First-principles data

Compound  Space group  Case  Functional  Shortest Ta–X distance (X any atom) [Å]
Ta2O5  C2/m  started as C2  DFT (PBEsol)  1.857
M-YTaO4  C2/c  -  DFT (PBE)  1.878
LuTaO4 (lutetium orthotantalate)  P2/c  -  DFT (PBE)  1.900
Ta2S5  C2/m  -  r2SCAN meta-GGA  2.260